{"formula": "the reaction Al(CH3)2(Cp)* → Al(CH3)2* + (Cp)* on Al-terminated θ-CuAl2(001)", "xc": "RPBE//rev-vdW-DF2", "remark": "this method puts whole depositions too far uphill", "reaction energy (each species adsorbed separately) [eV]": -0.61}
{"formula": "isolated system of one neutral zinc atom and one neutral thallium atom", "case": "μ < 0 if Tl is δ−, lowest-energy electronic solution found", "xc": "scalar-relativistic r²SCAN", "dipole moment (0.8 Å apart) [D]": -1.08, "dipole moment (0.9 Å apart) [D]": -0.04, "dipole moment (1 Å apart) [D]": 0.00, "dipole moment (1.1 Å apart) [D]": -0.39, "dipole moment (1.2 Å apart) [D]": -0.20, "dipole moment (1.3 Å apart) [D]": -0.03}
{"formula": "gas-phase dissociative ionization e⁻ + As(vinyl) → As + C2H3⁺ + 2 e⁻", "xc": "B2GP-PLYP-D3(BJ)//ωB97X-D3(BJ)", "remark": "not checked against measurements", "thermochemical threshold energy at 0 K [eV]": 11.40}
{"formula": "beta-Si3N4", "case": "interstitial Ti, 0 charge state, spin-1, near-Ci geometry", "xc": "DD-PBE0 on HSE06 geometries", "remark": "this charge is never the stable one", "net spin on all the N atoms [electrons]": 0.28, "net spin on all the Si atoms [electrons]": 0.11, "net spin on all the Ti atoms [electrons]": 1.62}
{"formula": "amorphous InGaZnO4", "case": "In atom (bonded to 5 O; 2.22 Å from the defect) at an O vacancy (charge +2; the missing O was bonded to 3 In; nearest metals In at 2.1 Å, In at 2.2 Å, In at 2.2 Å, Zn at 3.0 Å and In at 3.2 Å)", "xc": "HSE06 on r²SCAN geometries", "remark": "such values missed their lab check, which had only other elements; a learned potential made the glass; the sign means little, as η is near 1", "quadrupole coupling C_Q of ¹¹⁵In [MHz]": 244}
{"formula": "gas-phase ion-pair formation e⁻ + Hf(MeCp)2Me(OMe) → Hf(MeCp)2(OMe)⁺ + CH3⁻ + e⁻", "xc": "B2GP-PLYP-D3(BJ)//ωB97X-D3(BJ)", "remark": "not checked against measurements", "thermochemical threshold energy at 0 K [eV]": 8.08}
{"formula": "adsorbed SiHI2 on NiSi(111) (mixed Ni/Si termination, 2.6 Si/nm² preadsorbed)", "case": "cell cross-section 1.16 nm^2", "xc": "optB88-vdW//rev-vdW-DF2", "remark": "the same calculation in rev-vdW-DF2 missed its lab check on clean surfaces; an adsorbed state may be short-lived", "change in adsorption energy from the clean surface (positive if weaker) [eV]": 0.37}
{"formula": "reaction in which HF in water splits the Si–N bond of Si(OH)-NH at one vertex of a Si4(NH)6 cage mimicking silicon nitride (all other vertices bearing H)", "case": "3 additional explicit H₂O, etchant at 1 mol L⁻¹, associative reaction path", "xc": "LC-ωPBE-D3(BJ)/SMD//B3LYP-D4", "remark": "this method missed its lab check", "Gibbs energy of the reactant complex relative to the separated reactants (25 °C) [kJ/mol]": -8.3, "Gibbs energy of the first transition state relative to the separated reactants (Si-F forms, 25 °C) [kJ/mol]": 8.9, "Gibbs energy of the intermediate relative to the separated reactants (adduct, 25 °C) [kJ/mol]": -53.4, "Gibbs energy of the second transition state relative to the separated reactants (Si-N breaks, 25 °C) [kJ/mol]": -43.8, "Gibbs energy of the product complex relative to the separated reactants (25 °C) [kJ/mol]": -106.2}
{"formula": "W(110) (clean surface)", "case": "reaction Mo(NMe2)4 → C8H23MoN4* + H* (by C-H scission; Mo(NMe2)4 = tetrakis(dimethylamido)molybdenum) at a full inhibitor layer of acetic acid (bound by AcOH → C2H3O2* + ½ H2; 7.4 per nm²), 1.48 nm² supercell, gas pressure 10 Pa", "xc": "transition-state theory on rev-vdW-DF2//r²SCAN+rVV10", "remark": "not checked against measurements; from a constrained structure, not a true saddle; the final products' energy is unknown; the inhibitors move aside, over an unknown barrier; with estimated vibrations", "log10 of the net rate per site in s⁻¹, ignoring competing reactions (150 °C)": -59.1, "log10 of the net rate per site in s⁻¹, ignoring competing reactions (250 °C)": -49.0, "log10 of the net rate per site in s⁻¹, ignoring competing reactions (350 °C)": -42.1}
{"formula": "fluorinated monoclinic ZrO2(-111), with 18.0 F per nm²", "case": "ligand transfer F* + GaCl3 → Cl* + GaFCl2, which hands Cl to a top Zr atom (originally bonded to 5 F and 3 O), 1.33 nm² cell", "xc": "r²SCAN+rVV10", "remark": "the starting site has a lower form; the surface is metastable, as it has a lower form", "zero-point correction to the adsorption energy before reaction [eV]": 0.03}
{"formula": "hexagonal LuAuIn", "sg": "P-62m", "case": "structure optimized with r2SCAN", "xc": "r²SCAN + SOC + Boltzmann transport with a constant mean free path", "remark": "the same calculation in r2SCAN missed its lab check; so anisotropic that a polycrystal's value can lie far from the mean", "apparent carrier density from the size of the mean Hall coefficient at 295 K [×10²² cm⁻³]": 0.295}
{"formula": "gas-phase dissociation GaCl2(OPh) → GaCl2 + OPh", "xc": "PBE0-D3(BJ)//ωB97X-D3(BJ)", "remark": "not checked against measurements", "bond dissociation energy at 0 K [eV]": 2.75}
{"formula": "adsorbed Al atom on Al/Ru-terminated Ru2Al3(110) (Os2Al3 structure)", "case": "non-reconstructed surface", "xc": "RPBE", "remark": "the same calculation in r2SCAN missed its lab check on pure metals' adatoms; a lower path may exist; this ideal face wouldn't be stable in equilibrium; uses lower magnetic states in which it wasn't relaxed", "migration barrier (across [-110]) [eV]": 2.23}
{"formula": "H adatom on Mo(110) precovered with 6.2 O atoms per nm²", "case": "cell cross-section 1.12 nm^2", "xc": "rev-vdW-DF2", "shortest bond from adsorbate H to surface Mo [Å]": 1.90}
{"formula": "gas-phase conversion of NbI5 to Nb(NH2NH)I4 via protonolysis by N2H4 with release of HI", "xc": "PW6B95-D3(BJ)//ωB97X-D3(BJ)", "remark": "the same calculation in ωB97M-V missed its lab check on activation energies", "transition-state enthalpy at 298 K (relative to the separated reactants, singlet path, step 2 of 2) [kJ/mol]": -40.7}
{"formula": "freestanding HfO2 membrane with (001) faces and 6 cation layers, derived from the polar oIII polymorph (Pca2_1)", "case": "polar direction [001], 1×2 periodicity, OH⁻/H⁺ adsorbed on the positive/negative surface, 3 of each ion per 52 Å² cell", "xc": "HSE06 on r²SCAN+rVV10 geometries", "remark": "this method missed its lab check; sensitive to the arrangement of H; the k-mesh can miss a band edge", "ionisation energy (from the bulk band edge, polarization's positive face) [eV]": 8.23, "ionisation energy (from the bulk band edge, polarization's negative face) [eV]": 7.43}